DFT results

formula & space group & method & result \\
\hline
SrZnS$_2$ & Pnma & r²SCAN shifted to the HSE06 gap & refractive index in the long-wavelength limit 2.17; ε$_{inf}$ 4.72; refractive index at 589 nm 2.25; optical anisotropy Δn in the long-wavelength limit 0.023; birefringence at a wavelength of 589 nm 0.028; Abbe number V$_d$ 20 \\
Li$_4$AlRuO$_6$ & C2 & r²SCAN shifted to the HSE06 gap & refractive index in the long-wavelength limit 2.13; ε$_{inf}$ 4.53; refractive index at 589 nm 2.24; optical anisotropy Δn in the long-wavelength limit 0.155; birefringence at a wavelength of 589 nm 0.209; Abbe number V$_d$ 10 \\
FrIn(SO$_4$)$_2$ & C2/m & r²SCAN shifted to the HSE06 gap & refractive index in the long-wavelength limit 1.59; ε$_{inf}$ 2.53; refractive index at 589 nm 1.60; optical anisotropy Δn in the long-wavelength limit 0.020; birefringence at a wavelength of 589 nm 0.022; Abbe number V$_d$ 71 \\
C$_{16}$H$_{20}$N$_{10}$O$_4$S$_2$Zn & P$\bar{1}$ & r²SCAN+rVV10 shifted to the HSE06 gap & refractive index in the long-wavelength limit 1.84; ε$_{inf}$ 3.40; refractive index at 589 nm 1.92; optical anisotropy Δn in the long-wavelength limit 0.590; birefringence at a wavelength of 589 nm 0.709; Abbe number V$_d$ 14 \\
Rb$_2$NpI$_2$Br$_4$ & C2/m & r²SCAN+rVV10 shifted to the HSE06 gap & refractive index in the long-wavelength limit 1.86; ε$_{inf}$ 3.47; refractive index at 589 nm 1.92; optical anisotropy Δn in the long-wavelength limit 0.067; birefringence at a wavelength of 589 nm 0.092; Abbe number V$_d$ 16 \\
Tl4PbSe3 & P4/ncc & r²SCAN+rVV10 shifted to the HSE06 gap & refractive index in the long-wavelength limit 3.89; ε$_{inf}$ 15.1; refractive index at 589 nm 4.82; optical anisotropy Δn in the long-wavelength limit 0.026; birefringence at a wavelength of 589 nm 0.171; direct absorption onset at α = 1 μm⁻¹ 1.22 eV \\
FrLiS & P4/nmm & r²SCAN+rVV10 shifted to the HSE06 gap & refractive index in the long-wavelength limit 2.08; ε$_{inf}$ 4.34; refractive index at 589 nm 2.17; optical anisotropy Δn in the long-wavelength limit 0.006; birefringence at a wavelength of 589 nm 0.009; Abbe number V$_d$ 15 \\
Na5US5 & C2/m & r²SCAN shifted to the HSE06 gap & refractive index in the long-wavelength limit 2.06; ε$_{inf}$ 4.26; refractive index at 589 nm 2.19; optical anisotropy Δn in the long-wavelength limit 0.016; birefringence at a wavelength of 589 nm 0.033; direct absorption onset at α = 1 μm⁻¹ 3.11 eV \\
BaAl4Sb2O12 & I4/m & r²SCAN shifted to the HSE06 gap & refractive index in the long-wavelength limit 1.79; ε$_{inf}$ 3.19; refractive index at 589 nm 1.81; optical anisotropy Δn in the long-wavelength limit 0.029; birefringence at a wavelength of 589 nm 0.029; Abbe number V$_d$ 58 \\
vanadium dioxide fluoride (VO$_2$F) & P2$_1$2$_1$2$_1$ & r²SCAN shifted to the HSE06 gap & refractive index in the long-wavelength limit 2.12; ε$_{inf}$ 4.48; refractive index at 589 nm 2.23; optical anisotropy Δn in the long-wavelength limit 0.182; birefringence at a wavelength of 589 nm 0.211; Abbe number V$_d$ 12 \\
FeICl$_5$ & C2/c & r²SCAN+U+rVV10 shifted to the HSE06 gap & refractive index in the long-wavelength limit 2.27; ε$_{inf}$ 5.17; refractive index at 589 nm 2.92; optical anisotropy Δn in the long-wavelength limit 0.760; birefringence at a wavelength of 589 nm 1.894; direct absorption onset at α = 1 μm⁻¹ 1.55 eV \\
SnRuTe & P2$_1$/c & r²SCAN shifted to the HSE06 gap & refractive index in the long-wavelength limit 4.30; ε$_{inf}$ 18.5; refractive index at 589 nm 4.59; optical anisotropy Δn in the long-wavelength limit 0.648; birefringence at a wavelength of 589 nm 0.674; direct absorption onset at α = 1 μm⁻¹ 1.13 eV \\
norbergite-type Fe$_3$BO$_6$ & - & r²SCAN+U shifted to the HSE06 gap & refractive index in the long-wavelength limit 2.17; ε$_{inf}$ 4.72; refractive index at 589 nm 2.28; optical anisotropy Δn in the long-wavelength limit 0.055; birefringence at a wavelength of 589 nm 0.069; Abbe number V$_d$ 14 \\
RbTl$_2$TmI$_6$ & R3 & r²SCAN+rVV10 shifted to the HSE06 gap & refractive index in the long-wavelength limit 2.03; ε$_{inf}$ 4.14; refractive index at 589 nm 2.13; optical anisotropy Δn in the long-wavelength limit 0.043; birefringence at a wavelength of 589 nm 0.055; Abbe number V$_d$ 15 \\
BaGa$_2$PaBr$_8$ & P2/m & r²SCAN+rVV10 shifted to the HSE06 gap & refractive index in the long-wavelength limit 1.84; ε$_{inf}$ 3.38; refractive index at 589 nm 1.88; optical anisotropy Δn in the long-wavelength limit 0.051; birefringence at a wavelength of 589 nm 0.056; Abbe number V$_d$ 29 \\
Ru(NH$_3$)$_4$(HSO$_3$)$_2$ & P2$_1$/c & r²SCAN+rVV10 shifted to the HSE06 gap & refractive index in the long-wavelength limit 1.74; ε$_{inf}$ 3.03; refractive index at 589 nm 1.76; optical anisotropy Δn in the long-wavelength limit 0.105; birefringence at a wavelength of 589 nm 0.117; Abbe number V$_d$ 46 \\